First-principles data

compound & symmetry & system & method & result \\
\hline
Ta$_2$Nb$_6$Ge & R$\bar{3}$, No. 148 & (10$\bar{1}$0) slab & r2SCAN & γ$_{surf}$ 2.22 J/m² \\
ordered Sc$_{0.5}$Ga$_{0.5}$N & P2/m, No. 10 & - & r2SCAN & atomic volume 11.7 Å^3/atom \\